Simulation summary

Mg₂Au₃Al [Cmmm, No. 65] was studied in r²SCAN, where its volume-specific absorption cross-section σ_abs/V of a small sphere in H₂O (400–700 nm) equals 8.3 μm²/μm³ and its volume-specific absorption cross-section σ_abs/V of a small sphere in H₂O (700–1350 nm) equals 2.2 μm²/μm³. TlSO₂Cl [P2₁, No. 4] was studied in r2SCAN+rVV10, where its number of 3p electrons per chlorine atom in filled states equals 5.4, its normalized first moment of the occupied Cl 3p projected density of states about the VBM equals -1.54 eV, its number of 2p electrons per oxygen atom in filled states equals 4.7 and its normalized first moment of the occupied O 2p projected density of states about the VBM equals -3.80 eV.